DFT results

Formula  Symmetry  System  Method  Result
Sr4TiTe2O12  P4/m  ion: Cu, by: interstitial  the learned potential PET-MAD (on structures that it relaxed and DFT didn't)  migration barrier for interstitial Cu, by a learned potential 3.40 eV
Y2Be2GeO7  P-421m  ion: Cu, by: interstitial  the learned potential PET-MAD (on structures that it relaxed and DFT didn't)  migration barrier for interstitial Cu, by a learned potential 0.84 eV; migration barrier for interstitial Cu in all three directions, by a learned potential 0.97 eV
strontium beryllium oxide (SrBe3O4)  No. 190  ion: Cu, by: interstitial  the learned potential PET-MAD (on structures that it relaxed and DFT didn't)  migration barrier for interstitial Cu, by a learned potential 1.56 eV
HoOF  F-43m  ion: Cu, by: interstitial  the learned potential PET-OMat (on structures that it relaxed and DFT didn't)  migration barrier for interstitial Cu, by a learned potential 2.70 eV; migration barrier for interstitial Cu in all three directions, by a learned potential 2.70 eV